Calculations on Al6Ge5 (R-3c, no. 167) with r²SCAN yield a conduction-band effective mass of 0.21 m_0. With PBEsol, we obtain for BiSbTl2 (F-43m, no. 216) a near-Fermi-level density of states (DOS, window half-width ≈ 0.4 eV) of 0.216 states/eV per atom and an energy relative to the P-4m2 ordering of 0.545 meV per atom. With MVS, we obtain for Ca2Ta2O7 (Fd-3m) a conduction-band effective mass of 0.72 m_0. With r2SCAN+D3(BJ), we obtain for C3H12AlN (R3m, no. 160) an average volume per atom of 9.2 Å3/atom.